Calculated properties

| formula | symmetry | system | theory | remark | result | observed |
|---|---|---|---|---|---|---|
| MgAl2C2 (0001) on top of HfS2 (0001) | - | - | r²SCAN+rVV10 with HSE06 band edges | - | valence band step from HfS2 to MgAl2C2 1.63 eV; conduction band step from HfS2 to MgAl2C2 2.31 eV | - |
| bilayer with InOCl on top of ZrSeS | - | - | r²SCAN+rVV10 with HSE06 band edges | - | conduction band step from ZrSeS to InOCl 0.441 eV | - |
| Ga2AsP (112) [zincblende (110)] on top of InPO4 (001) | - | - | r²SCAN+rVV10 with HSE06 band edges | - | valence band step from InPO4 to Ga2AsP 2.01 eV; conduction band step from InPO4 to Ga2AsP -0.759 eV | - |
| zinc-blende ZnS | F-43m | - | HSE06 with spin-orbit coupling where it matters, over all directions | - | electron band mass 0.21 m0 | electron mass 0.34 m_e (cubic) |
| P63/mmc Ti3Al(10-10) on I4/mmm Bi2O2Se(112) | - | - | r²SCAN+rVV10 | this method failed a lab check: work of separation | work of separation W_sep 3.55 J m-2 | - |
| Ca4N2S | Pnma | carriers: holes | hybrid DFT (HSE06) | - | HSE06 hole effective mass along the lightest direction 0.75 m0; HSE06-calculated hole mass mh along the highest-mass direction 5.63 m0; assured hole density-of-states effective mass (HSE06) 2.33 m0; Nv*K* for holes (HSE06) 1.5; assured valence-band Fermi surface complexity factor Nv*K* from HSE06 1.5; minimum same-k energy spacing between the topmost valence band and the next near the valence band maximum in HSE06 0.00 eV | - |
| Fm-3m Fe3Al(100) on C2/m BiS2(10-1) | - | - | r²SCAN+rVV10 with HSE06 band edges | this method failed a lab check: a barrier's change between two metals on one substrate | n-SBH 0.624 eV; p-SBH 0.802 eV | - |
| Li2O (111) on top of BiNbO4 (010) | - | - | r²SCAN+rVV10 with HSE06 band edges | - | valence band step from BiNbO4 to Li2O 0.137 eV; conduction band step from BiNbO4 to Li2O 2.66 eV | - |
| InAs0.375P0.625/Zn0.3125Mg0.6875Se on InP(110) | - | - | HSE06 + spin-orbit coupling | - | valence band step from Zn0.3125Mg0.6875Se to InAs0.375P0.625 1.32 eV; computed bandgap of InAs0.375P0.625 0.977 eV; computed bandgap of Zn0.3125Mg0.6875Se 2.97 eV | - |
| single-layer WSSe (S side down) on an IrO2 (110) electrode | - | - | r²SCAN+rVV10 with HSE06 band edges | this method failed a lab check: a barrier's change between two contacts, against spectra | n-SBH 1.26 eV; p-SBH 0.673 eV | - |
| Zr5Si3/Ge (100) metal-semiconductor junction | - | - | r²SCAN with HSE06 band edges | - | n-SBH 0.539 eV; p-SBH 0.114 eV | - |
| TaN (10-10) (P-6m2)/TiAlN2 (001) [rock salt (100)] junction | - | - | r²SCAN+rVV10 | - | work of separation W_sep 4.27 J m-2; d_min (film–substrate) 1.88 Å; contact potential difference (CPD) 2.86 eV | - |